Calculated properties

At the DFT (r2SCAN) level, HfN2SeZr [P-3m1] shows a magnetization M of 0.0 μB per atom.